We ran AM05 on Ti3GeN4O2 (P1, triclinic) (remark: doubtful: it includes the strain energy of another functional's geometry) and found that its ΔH_mix relative to Ti2N2O (Cmc21) and Ge2N2O (Cmc21) is 27.33 meV/atom.